[rigid-ion Morse (force field)] Sn2SiGeO8 [Imm2] (remark: doubtful: the cell and its end members may not have kept one structure): excess enthalpy over a mechanical mixture of I41md SnGeO4 and I41md SnSiO4 = 3.273 meV/atom